Simulation summary

At the HSE06 level, monoclinic Na₃Pr(BO₃)₂ (space group No. 14) (remark: 4f levels left out) shows a theoretical minimum direct band gap of 5.60 eV.

At the r²SCAN+rVV10 shifted to the HSE06 gap level, monoclinic C₁₂H₂₀N₂O₂ (space group No. 15) shows a principal refractive index at 589 nm (8° from a) of 1.60, a refractive index for 589 nm light polarised parallel to the b-axis of 1.60 and a n(589 nm) nearly ⊥ ab of 1.68.

According to r2SCAN, monoclinic Ti₄Pd₂Pt₃ (space group No. 12) has a net magnetization of 0.00 μ_B/atom.

At the r2SCAN level, monoclinic Rb₂BaP₂O₆ (space group No. 12) shows an effective mass of electrons of 0.70 m_0.

According to r2SCAN, tetragonal Nb₈Au (space group No. 139) has a nearest-neighbour Nb–Nb distance of 2.81 angstrom and a first-neighbor distance r(Nb–Au) of 2.88 angstrom.

According to r2SCAN, Zr3ZnAl3 (space group C2/m) has a L* of 74, an a* value of 1, a CIELAB b* of 1 and a chroma C* of 2.

At the r²SCAN+rVV10 level, CsMgPuTe3 (space group Cmcm) shows a Cs 5p PDOS per atom integrated over occupied states of 6.0, a mean energy of the filled cesium 5p states measured from the valence band edge of -8.77 eV, a Pu 6d PDOS per atom integrated over occupied states of 2.2, a Pu 5f PDOS per atom integrated over occupied states of 5.4, a mean energy of the filled plutonium 5f states measured from the valence band edge of -0.81 eV and a Te 5s PDOS per atom integrated over occupied states of 1.7.

According to r²SCAN+rVV10, monoclinic NaAlTeS (space group No. 9) has a formation energy per atom of -1.10 eV per atom.

According to r²SCAN+rVV10, C16H8F3I3N2 (space group Pc) has a hull distance of 365 meV/atom, an atomisation energy per atom of 5.05 eV per atom, a density ρ of 2.59 g/cc and a ΔHf (incl. SOC) of -0.090 eV per atom.

According to r2SCAN, TiSn (space group Pnma) has a volume of 20.2 Å³/atom.

At the r2SCAN level, Ir2Ge3 (space group R-3c) shows a first-neighbor distance r(Ir–Ge) of 2.42 angstrom.

At the r2SCAN level, orthorhombic La₃Ni₂Ge₃ (space group No. 63) shows a Re(ε) at 633 nm of 5.1 and an imaginary relative permittivity (2nk) at 633 nm of 15.

According to r2SCAN, orthorhombic TaMnGe (space group No. 62) has a Ta-5d N(EF) per eV per Ta atom of 0.41, a Mn-3d N(EF) per eV per Mn atom of 0.48, a Ge-4s N(EF) per eV per Ge atom of 0.005 and a Ge-4p N(EF) per eV per Ge atom of 0.060.

According to r2SCAN, tetragonal V₂Rh₃Zn (space group No. 123) has a highest spin moment in any atom-centred sphere of 0.96 μB.

At the r2SCAN level, orthorhombic Sr₂CaAu (space group No. 63) shows a Re(ε) at 633 nm of -8.9 and an imaginary relative permittivity (2nk) at 633 nm of 8.0.

According to r2SCAN, monoclinic Ba₃PoO₆ (space group No. 14) has an average QTAIM charge of Ba of 1.59 e, an average QTAIM charge of Po of 2.96 e and an average QTAIM charge of O of -1.29 e.